TaCu2Al (P4/mmm) by r²SCAN+SOC -> average DOS within approximately ±0.4 eV of the Fermi level 0.472 states/eV per atom
1T-TaS2 (P-3m1) by HSE06+D3(BJ) -> average DOS within approximately ±0.4 eV of the Fermi level 0.350 states/eV per atom
Ru4Zn2GaGe (P4/mmm), neutral Ru-on-Ge antisite, 32-atom cell by LDA (VWN) -> average DOS within approximately ±0.4 eV of the Fermi level 1.084 states/eV per atom
SrMg6Ga2 (P4/mmm) by LDA -> average DOS within approximately ±0.4 eV of the Fermi level 0.402 states/eV per atom
V7Ni6 (R-3m) by HSE12s -> average DOS within approximately ±0.4 eV of the Fermi level 0.803 states/eV per atom
K2OsBr6 (Fm-3m) by r2SCAN -> average DOS within approximately ±0.4 eV of the Fermi level 0.400 states/eV per atom, degree of spin polarisation around EF -99.37 %, highest spin moment of any atom 1.519 μB
Sr2Pd5AuGa2 (P4mm) by v2-sregTM -> average DOS within approximately ±0.4 eV of the Fermi level 0.362 states/eV per atom
YMnCo4 (F-43m), neutral Co monovacancy (VCo), supercell size: 24 atoms by HSE06 -> average DOS within approximately ±0.4 eV of the Fermi level 0.391 states/eV per atom, degree of spin polarisation around EF -9.40 %, highest spin moment of any atom 4.197 μB
Sr3Nb4O12 (Im-3) by r2SCAN -> average DOS within approximately ±0.4 eV of the Fermi level 0.175 states/eV per atom
Ba2Zn3In2 (C2/m) by HISS -> average DOS within approximately ±0.4 eV of the Fermi level 0.589 states/eV per atom
CoGaGe (P4/nmm) by r2SCAN -> average DOS within approximately ±0.4 eV of the Fermi level 0.343 states/eV per atom, degree of spin polarisation around EF 10.63 %, highest spin moment of any atom 0.718 μB
HfZrAs2S2 (C2) by HISS -> average DOS within approximately ±0.4 eV of the Fermi level 0.101 states/eV per atom
Hf2ZrNbN4 (Pmm2), neutral Nb monovacancy (VNb), supercell size: 32 atoms by PBEsol -> average DOS within approximately ±0.4 eV of the Fermi level 0.302 states/eV per atom
Au2AgTe4 (C2/c) by r²SCAN+D3(BJ) -> average DOS within approximately ±0.4 eV of the Fermi level 0.388 states/eV per atom
Ba5RhAu2 (Pbam), neutral Au monovacancy (VAu), supercell size: 32 atoms by r2SCAN -> average DOS within approximately ±0.4 eV of the Fermi level 0.702 states/eV per atom
hexagonal close-packed Ti, substitutional Sr dopant (SrTi), doped with 2.08% strontium by PBEsol -> average DOS within approximately ±0.4 eV of the Fermi level 1.287 states/eV per atom